According to HSEsol, ordered In0.75Al0.25P0.75As0.25 [Amm2] has a calculated band gap of 1.65 eV.
According to DFT-PBEsol, Al2Sc4CN [P-3m1] has an elastic constant C33 of 210.1 GPa, an elastic constant C44 of 61.45 GPa, a Poisson's ratio (Hill average) of 0.229, a longitudinal speed of sound in a polycrystal of 7.636 km/s, a transverse speed of sound in a polycrystal of 4.527 km/s and an elastic Debye temperature of 586.8 K.
According to DFT-PBEsol, VCuO3 [Cm] has a volume of 14.9 Å³ per atom.
According to optB86b-vdW+U, SrAuGe [P-6m2] has a density of states within about 0.2 eV of the Fermi level of 0.420 states/eV per atom and a mean Fermi velocity of 6.043 10⁵ m/s.